Simulation summary

Crystal & Symmetry & Case & Theory & Lattice constant a [Å] & Lattice constant c [Å] & Mean distance from the doped site to its 4 nearest neighbours [Å] & Change in volume per atom [%] \\
\hline
Ge$_{3}$Si$_{3}$N$_{8}$ & R3 & $\mathrm{Ga_{Ge}}$, 1 in every 6 substituted & DFT-r2SCAN & 9.387 & 5.761 & 1.894 & 0.847 \\